With HSE06, we obtain for the point defect $\mathrm{Sr_{Mo}}$ in 3R-MoS$_2$ (R3m, rhombohedral) (remark: this charge state isn't settled) a closest strontium–sulfur distance, charge state -3 of 2.68 angstrom and a magnitude of the Sr displacement from its lattice site for defect charge -3 of 0.02 angstrom.

Calculations on the point defect $\mathrm{Sr_{Sb}}$ in stibnite (Sb$_2$S$_3$) (at the 4c position, 6 × S at ⟨d⟩ = 2.84 Å) with HSE06 yield a closest strontium–sulfur distance, charge state +1 of 2.92 angstrom, a magnitude of the Sr displacement from its lattice site for defect charge +1 of 0.76 angstrom, a closest strontium–sulfur distance, charge state -1 of 2.97 angstrom and a magnitude of the Sr displacement from its lattice site for defect charge -1 of 0.52 angstrom.